Simulation summary

r2SCAN meta-GGA run on InSnTaO6 in P321, (11-21) surface finished: surface energy σ = 1.22 J m⁻²